First-principles data

DFT (PBEsol) predicts that the GdO3Sc(001) surface (Pnma, No. 62) (film thickness 5.4 Å) has a surface energy of 1.39 J/m2.
EAM (force field) predicts that the (001) surface of Fe2CoNi (Cmcm) (4.0 Å film) has a surface energy of 1.66 J/m2.
DFT (PBEsol) gives the (100) surface of PtGe2 (Pnnm) (11.6 Å film) a surface energy of 1.71 J/m2.
PET-MAD-S 1.6 (machine-learned potential) gives the HfMoSi(001) surface (Pnma, No. 62) (film thickness 12.2 Å) a surface energy of 2.70 J/m2.
DFT (PBE) gives the F6Rb2Sn(10-10) surface (P-3m1, No. 164) (film thickness 5.4 Å) a surface energy of 0.17 J/m2.
DFT (PBE) gives the CoMgO2(100) surface (Pmn2_1, No. 31) (film thickness 6.6 Å) (remark: not the ground state) a surface energy of 0.93 J/m2.
SevenNet-0 (machine-learned potential) predicts that the Co2CrO6Pd3(010) surface (C2/m, No. 12) (film thickness 4.3 Å) has a surface energy of 0.74 J/m2.
MACE-MPA-0 (machine-learned potential) gives the wurtzite AlN(10-10) surface (film thickness 10.8 Å) a surface energy of 2.01 J/m2.
PET-OMAD-S (machine-learned potential) predicts that the InNi2Ti2(100) surface (P4_2/mnm, No. 136) (film thickness 13.7 Å) has a surface energy of 1.95 J/m2.
DFT (PBE) gives the polar orthorhombic HfO2(100) surface (Pca2_1, No. 29) (film thickness 10.6 Å) a surface energy of 1.15 J/m2.
DFT (PBE) gives the O6TeW(10-10) surface (R-3, No. 148) (film thickness 7.3 Å) (remark: doubtful: it includes the strain energy of another functional's geometry) a surface energy of 0.69 J/m2.
DFT (PBEsol) predicts that the (010) surface of Cd3ZnSSe3 (Cm) (4.2 Å film) has a surface energy of 0.27 J/m2.
DFT (PBE) gives the ordered Ge0.5Si0.5O2(100) surface (P-42_1m, No. 113) (film thickness 6.5 Å) a surface energy of 0.81 J/m2.
DFT (PBE) predicts that the (11-20) surface of Si3C (P3m1) (3.4 Å film) has a surface energy of 0.55 J/m2.
DFT (LDA) gives the Mo2N3Zr(10-10) surface (P6_322, No. 182) (film thickness 4.3 Å) a surface energy of 2.70 J/m2.
WC gives the hexagonal close-packed Al(0001) surface (film thickness 4.7 Å) a surface energy of 0.85 J/m2. Measurements on Al (fcc, Fm-3m) find a mean surface energy of 1.1 J/m².